Crystal, Space group, System, Theory, Mean Al 2p3/2 BE (with core hole) [eV], ΔEB of Al 2p3/2 (max − min over sites) [eV]
AlRh2Li5Si2, R3m, element: Al, "r2SCAN, with a core hole", 72.55, 0.00
TmAlB4, Pbam, element: Al, "r2SCAN, with a core hole", 73.38, 0.00